Computed values

Crystal; Space group; Method; Voigt–Reuss–Hill shear modulus [GPa]; VRH Young's modulus [GPa]; Stiffness matrix element C11 [GPa]; Stiffness matrix element C12 [GPa]; Stiffness matrix element C13 [GPa]; Stiffness matrix element C33 [GPa]
rhombohedral Rb3WO3F3; No. 146; CHGNet 0.3.0 (machine-learned potential); 9.03; 24.10; 41.37; 22.10; 19.18; 24.88